First-principles data

formula & space group & case & theory & remark & result \\
\hline
GaN & - & W at an interstitial site, net spin 1 μB at charge +3 and 2 μB at charge +2, in a metastable form at charge +3 & r²SCAN + one-dimensional multiphonon theory with HSE06 coupling & the carrier changes its orbital on the way; from an extrapolated curve; other routes probably dominate; depends on where the coupling is taken; such values missed their lab check badly, and real capture can be far faster & direct non-radiative multiphonon capture cross-section for electrons at room temperature, defect initially in charge state +3 1e-19 cm² \\
baddeleyite-type HfO$_{2}$ & - & Se-for-O substitution, on the O site with 3 Hf neighbours at a mean 2.08 Å, net spin 0 μB at charge +4 and 1 μB at charge +3, in a metastable form at charge +4 & r²SCAN + one-dimensional multiphonon theory with HSE06 coupling & it has rearranged away from the named sites; one charge is never the lowest (negative U); the host also self-traps holes; the repulsion is overstated; such values missed their lab check badly, and real capture can be far faster & hole trapping cross-section at room temperature, direct multiphonon mechanism, trap charge +3 before capture 2.6e-23 cm² \\
4H-SiC & - & Se-for-C substitution, on the hexagonal site of C, net spin 1 μB at charge +1 and 0 μB at charge 0 & HSE06 + one-dimensional multiphonon theory & from an extrapolated curve; near or past the s-wave limit, so it only shows fast capture; such values missed their lab check badly, and real capture can be far faster & direct non-radiative multiphonon capture cross-section for electrons at room temperature, defect initially in charge state +1 3.3e-13 cm²; direct non-radiative multiphonon capture cross-section for electrons at 150 K, defect initially in charge state +1 6.4e-13 cm²; direct non-radiative multiphonon capture cross-section for electrons at 450 K, defect initially in charge state +1 2.2e-13 cm²; electron capture coefficient C$_{n}$ at room temperature by direct multiphonon capture, initial charge state +1 6.5e-06 cm³/s; activation energy of the electron capture cross-section near 300 K, charge state +1 -0.02 eV \\
beta-Ga$_{2}$O$_{3}$ & - & N-for-O substitution, on the O site with 4 Ga neighbours at a mean 2.01 Å, net spin 1 μB at charge 0 and 0 μB at charge -1, in a metastable form at charge 0 & r²SCAN + one-dimensional multiphonon theory with HSE06 coupling & such values missed their lab check badly, and real capture can be far faster & direct non-radiative multiphonon capture cross-section for electrons at room temperature, defect initially in charge state 0 7.2e-17 cm² \\
InGaZnO$_{4}$ & P2/m, No. 10 & Cr-for-Ga substitution, with its cations ordered, net spin 1 μB at charge +2 and 2 μB at charge +1 & r²SCAN + one-dimensional multiphonon theory with HSE06 coupling & from an extrapolated curve; other routes probably dominate; such values missed their lab check badly, and real capture can be far faster & hole trapping cross-section at room temperature, direct multiphonon mechanism, trap charge +1 before capture 2.9e-24 cm² \\
beta-Si$_{3}$N$_{4}$ & - & complex of antisite Si on the N sublattice and a N-site vacancy, on the N site with 3 Si neighbours at a mean 1.74 Å and the N site with 3 Si neighbours at a mean 1.74 Å, net spin 0 μB at charge -2 and 1 μB at charge -3 & HISS + one-dimensional multiphonon theory with HSE06 coupling & the repulsion is overstated; such values missed their lab check badly, and real capture can be far faster & direct non-radiative multiphonon capture cross-section for electrons at room temperature, defect initially in charge state -2 6.2e-20 cm² \\
alpha-Al2O3 & R-3c & vacancy of O, net spin 0 μB at charge 0 and 1 μB at charge -1 & HISS + one-dimensional multiphonon theory with HSE06 coupling & one charge is never the lowest (negative U); such values missed their lab check badly, and real capture can be far faster & direct non-radiative multiphonon capture cross-section for electrons at room temperature, defect initially in charge state 0 1.1e-18 cm² \\
diamond cubic Si & Fd-3m & Ga on Si's site next to interstitial C, net spin 0 μB at charge +1 and 1 μB at charge 0, in a metastable form at charge 0 & r²SCAN + one-dimensional multiphonon theory with HSE06 coupling & it has rearranged away from the named sites; one vibration describes it poorly; the carrier changes its orbital on the way; from an extrapolated curve; near or past the s-wave limit, so it only shows fast capture; such values missed their lab check badly, and real capture can be far faster & direct non-radiative multiphonon capture cross-section for electrons at room temperature, defect initially in charge state +1 5.3e-14 cm² \\
alpha-quartz SiO$_{2}$ & P3$_{2}$21, No. 154 & Cr-for-Si substitution, net spin 2 μB at charge 0 and 3 μB at charge -1 & HSE06 + one-dimensional multiphonon theory & from an extrapolated curve; other routes probably dominate; depends on where the coupling is taken; such values missed their lab check badly, and real capture can be far faster & direct non-radiative multiphonon capture cross-section for electrons at room temperature, defect initially in charge state 0 6.1e-23 cm²; direct non-radiative multiphonon capture cross-section for electrons at 150 K, defect initially in charge state 0 1.7e-23 cm²; direct non-radiative multiphonon capture cross-section for electrons at 450 K, defect initially in charge state 0 2.1e-22 cm²; electron capture coefficient C$_{n}$ at room temperature by direct multiphonon capture, initial charge state 0 1e-15 cm³/s; activation energy of the electron capture cross-section near 300 K, charge state 0 0.07 eV \\